AgHf4N3 (space group R-3m) by r2SCAN meta-GGA => field gradient Vzz (Ag) -11.5 ×10²¹ V/m², field gradient's asymmetry (Ag) 0.00
Zr8N7 (space group C2/m, no. 12) by r2SCAN meta-GGA => permittivity at 633 nm (ε1) -16, permittivity at 633 nm (ε2) 15
Sc4Co3Pd (space group P4/mmm, no. 123) by r2SCAN meta-GGA => colour CIELAB (L*) 72, colour CIELAB (a*) 1, colour CIELAB (b*) -6, colour CIELAB (C*) 6
Sc4RhAu3 (space group Pmmm, no. 47) by r2SCAN meta-GGA => absorption of a small sphere in water (400 to 700 nm) 26 μm²/μm³, absorption of a small sphere in water (700 to 1350 nm) 7.9 μm²/μm³
TiPt6Cu3 (space group P2_1/m, no. 11) by r2SCAN meta-GGA => states at Fermi level with spin-orbit coupling 0.55 per eV per atom, cohesive energy with spin-orbit coupling 5.15 eV/atom
Bi2ScO4Cl (space group P4/mmm, no. 123) by r2SCAN meta-GGA => mean electron effective mass 0.29 electron masses
Sr5Al6 (space group P-6m2, no. 187) by r2SCAN meta-GGA => shear modulus 22.1 GPa, Young's modulus 55.1 GPa, Poisson ratio 0.25, density 3.13 g/cm³, hydrostatic bulk modulus 36.5 GPa, universal anisotropy index 0.18
Pd2TeSe3 (space group C2/m, no. 12) by r2SCAN+rVV10 => interband ε2 (0.5 eV) 67, interband ε2 (0.75 eV) 60, interband ε2 (1 eV) 51, interband ε2 (1.25 eV) 42, interband ε2 (1.5 eV) 36, interband ε2 (2 eV) 27
Li3BiO4 (space group P4_2/mnm, no. 136) by r2SCAN shifted to the HSE06 gap => refractive index at 589 nm (across c) 2.19, refractive index at 589 nm (along c) 2.15
BiZnIn2O6 (space group R3, no. 146) by r2SCAN shifted to the HSE06 gap => refractive index at long wavelengths 2.64, electronic permittivity 6.94, refractive index at 589 nm 2.18, birefringence at long wavelengths 0.344, birefringence at 589 nm 0.382, onset of direct absorption at 1 per μm 1.15 eV
SrCa5Sb4 (space group C2/m, no. 12) by r2SCAN+rVV10 => hole mass (at 2° from c) 0.21 m_e, hole mass (along b) 0.88 m_e, hole mass (at 2° from the normal to the bc plane) 7.4 m_e
CaNiP2O7 (space group P-1) by r2SCAN+U => gap slope with pressure 30.4 meV/GPa, calculated gap slope with log volume -2.72 eV, log moment slope with log volume -0.01, hydrostatic bulk modulus 89.4 GPa